DFT results

## cubic GaSb
HSE06 hybrid DFT results
theoretical band gap: 0.8 eV
lab value: band gap = 0.68 eV (zinc-blende, direct)

## orthorhombic NbRb3Te2Se2(021) slab (space group Pnma, No. 62)
r2SCAN+rVV10 results
surface energy: 0.3 J/m2

## orthorhombic Fe2CaSiC (space group Cmcm, No. 63)
r2SCAN meta-GGA results
net moment: 0.0 μB/atom

## hexagonal scandium palladium aluminum germanide Sc3PdAl3Ge2 (space group P-62m, No. 189)
r2SCAN meta-GGA results
bulk modulus: 109 GPa

## C15 Pt2Ca(331) slab (space group Fd-3m, No. 227)
r2SCAN meta-GGA results
surface energy: 1.4 J/m2

## hexagonal Hf4SiN3(10-10) slab (space group P6_3/mmc, No. 194)
r2SCAN meta-GGA results
work function: 3.0 eV

## tetragonal intermetallic Th2Cu2Sn(211) slab (space group P4/mbm, No. 127)
r2SCAN meta-GGA results
work function: 3.5 eV

## monoclinic cesium bismuth selenide Cs3Bi7Se12 (space group Cm, No. 8)
r2SCAN+rVV10 results
density: 6.41 g/cm³
energy above competing phases: 3 meV/atom
cohesive energy: 3.10 eV/atom